Simulation summary

DFT (PBE) gives Pd7Ge2Si2 [P3m1] a density of states within about 0.4 eV of the Fermi level of 0.325 states/eV per atom. WC predicts that MnFe2 [C2/m, no. 12] has a density of states within about 0.4 eV of the Fermi level of 1.143 states/eV per atom and a largest spin moment on one atom of 1.446 μB. rev-vdW-DF2 gives Pt4S3Se5 [P3m1] (P3m1 order with 12% unlike pairs) a density of states within about 0.4 eV of the Fermi level of 0.256 states/eV per atom and an energy relative to the P3m1 order with 25% unlike pairs of 2.094 meV/atom. rVV10 gives TaZr2SnSe3S5 [P3m1, no. 156] (on the lattice of TaMo2SnSe3S5) a density of states within about 0.4 eV of the Fermi level of 0.508 states/eV per atom. DFT (PBE) predicts that SnHfSi2Se8 [Pmmm, no. 47] has a density of states within about 0.4 eV of the Fermi level of 0.329 states/eV per atom. DFT-LDA gives ScVZn2 [P4/mmm] (spins alternating (001) planes) a density of states within about 0.4 eV of the Fermi level of 1.020 states/eV per atom and a largest spin moment on one atom of 0.673 μB. r2SCAN meta-GGA predicts that TaW3Mo2N6 [P3m1, no. 156] (-1.6% biaxial strain in the (0001) plane) has a density of states within about 0.4 eV of the Fermi level of 0.471 states/eV per atom, an energy relative to the unstrained cell of 11.91 meV/atom and a mean in-plane stress, positive in tension of -11.74 GPa. revTPSS gives W4Mo3N7 [P-6m2] (P-6m2 order with 21% unlike pairs) a density of states within about 0.4 eV of the Fermi level of 0.550 states/eV per atom. optB86b-vdW gives HfVTi2O8 [Cmm2, no. 35] (+1% biaxial strain in the (100) plane) (remark: doubtful: the average over energy may be far from the value at the Fermi level itself, and can even change the other way) a density of states within about 0.4 eV of the Fermi level of 0.278 states/eV per atom. DFT (PBEsol) gives Cs3Cu8Se6 [C2/m] (+1% biaxial strain in the (001) plane, other dimensions held) (remark: doubtful) a density of states within about 0.4 eV of the Fermi level of 0.238 states/eV per atom. DFT (PBE) predicts that Hf3V2Se8Te2 [P3m1, no. 156] has a density of states within about 0.4 eV of the Fermi level of 0.471 states/eV per atom, a spin polarisation near the Fermi level of 56.63 % and a largest spin moment on one atom of 1.756 μB. revTPSS predicts that WRu3O8 [P2/m, no. 10] has a density of states within about 0.4 eV of the Fermi level of 0.589 states/eV per atom. PBE+D3(BJ) predicts that Bi8Se3S [P3m1, no. 156] has a density of states within about 0.4 eV of the Fermi level of 0.407 states/eV per atom. DFT-LDA gives Zr2NbCN2 [Pm] a density of states within about 0.4 eV of the Fermi level of 0.510 states/eV per atom. DFT (PBE) predicts that La-123 (Ba2LaCu3O7) (-1.5% biaxial strain in the (001) plane) (remark: doubtful) has a density of states within about 0.4 eV of the Fermi level of 0.344 states/eV per atom. r2SCAN meta-GGA gives YCu4Al8 [I4/mmm, no. 139] (+1.5% biaxial strain in the (001) plane) a density of states within about 0.4 eV of the Fermi level of 0.251 states/eV per atom. DFT-LDA predicts that Au4In7Sb [Amm2, no. 38] (at 1 GPa) has a density of states within about 0.4 eV of the Fermi level of 0.310 states/eV per atom. DFT (PBE) gives Li9Ge4 [P63/mmc] a density of states within about 0.4 eV of the Fermi level of 0.206 states/eV per atom. PBE+D3(BJ) gives NbW3S3Se5 [Pm] (+3.6% biaxial strain in the (001) plane) a density of states within about 0.4 eV of the Fermi level of 0.237 states/eV per atom, an energy relative to the unstrained cell of 34.65 meV/atom and a mean in-plane stress, positive in tension of 7.646 GPa. SCAN predicts that Sc4Mn7Al [P-3m1, no. 164] (-2% uniaxial strain along [11-20]) has a density of states within about 0.4 eV of the Fermi level of 1.016 states/eV per atom. WC predicts that TaWCrC [P3m1] has a density of states within about 0.4 eV of the Fermi level of 0.796 states/eV per atom. DFT (PBE) gives NbPt3S4Se4 [P2/m, no. 10] a density of states within about 0.4 eV of the Fermi level of 0.328 states/eV per atom. TPSS predicts that ZrTiSi2 [Pmc21, no. 26] has a density of states within about 0.4 eV of the Fermi level of 0.380 states/eV per atom. DFT (PBEsol) predicts that In6PAs3Sb2 [P3m1, no. 156] (+2.4% biaxial strain in the (0001) plane, other dimensions held) has a density of states within about 0.4 eV of the Fermi level of 0.521 states/eV per atom. DFT (PBEsol) predicts that NiAs-type VS has a density of states within about 0.4 eV of the Fermi level of 0.735 states/eV per atom. SCAN gives Hf2ZrNbO8 [Pmm2, no. 25] (+2.4% biaxial strain in the (010) plane) (remark: doubtful) a density of states within about 0.4 eV of the Fermi level of 0.255 states/eV per atom. r2SCAN meta-GGA predicts that HfTi2Mo3N6 [P3m1, no. 156] (+1.6% biaxial strain in the (0001) plane, other dimensions held) has a density of states within about 0.4 eV of the Fermi level of 0.406 states/eV per atom, an energy relative to the unstrained cell of 10.04 meV/atom and a mean in-plane stress, positive in tension of 9.819 GPa. r2SCAN meta-GGA gives WRe3O12 [Pmm2, no. 25] (+1.6% uniaxial strain along [100], other dimensions held) (remark: doubtful) a density of states within about 0.4 eV of the Fermi level of 0.311 states/eV per atom. GFN1-xTB (tight binding) gives W3VS8 [Imm2] (+0.5% uniaxial strain along [100]) a density of states within about 0.4 eV of the Fermi level of 0.387 states/eV per atom, an energy relative to the unstrained cell of 0.265 meV/atom and a uniaxial stress, positive in tension of 0.823 GPa. DFT-LDA gives Ni8GeSi7 [Cm, no. 8] (-0.5% biaxial strain in the (001) plane) a density of states within about 0.4 eV of the Fermi level of 0.277 states/eV per atom. DFT (PBE) gives MnFeNi2P2 [Pmn21, no. 31] a density of states within about 0.4 eV of the Fermi level of 0.699 states/eV per atom, a spin polarisation near the Fermi level of -49.45 % and a largest spin moment on one atom of 2.113 μB. DFT (PBE) gives RuAl5 [R-3c, no. 167] a density of states within about 0.4 eV of the Fermi level of 0.448 states/eV per atom.